First-principles data

## O vacancy binding two H atoms in amorphous In-Zn-O (In:Zn = 5:1), site-averaged value
DD-PBE0 results
remark: a learned potential made the glass; not checked against measurements
transition level ε(0/2+) measured down from the CBM: -0.93 eV
(+2/0) charge transition level below the conduction band minimum, after any downhill hop in each charge state: -0.81 eV

## layered hexagonal (held flat) Al0.67Sc0.33N with B on 8.33% of the cation sites, clamped to the wurtzite phase's (0001) plane at +1% biaxial strain, one quasi-random Al28Sc16B4N48 cell
HSE06 on r2SCAN+rVV10 geometries results
remark: not checked against measurements
total energy relative to the wurtzite-structure film: 165.3 meV per formula unit

## Ru₂Mg₃ in P4₁32, r2SCAN-relaxed structure
LAK + Boltzmann transport with a constant mean free path results
remark: not checked against measurements
orbital MR (B ⊥ I, Bλ = 100 T nm, three-axis average): 0.83 %
orbital MR (B ⊥ I, Bλ = 1000 T nm, three-axis average): 39 %
orbital magnetoresistance with field parallel to current (average of three axes, B times mean free path = 100 T nm): 0.49 %
orbital magnetoresistance with field parallel to current (average of three axes, B times mean free path = 1000 T nm): 12 %

## interstitial O at the asymmetric 77° grain boundary (9 -5 -4 -3)/(-3 8 -5 -7) in hcp Ru, site ranked 60 of 116 from the most stable by a learned potential, 1.09 solute atoms per nm²
RPBE results
remark: not checked against measurements
binding energy relative to the solute's most stable bulk Ru site, negative when bound: -0.57 eV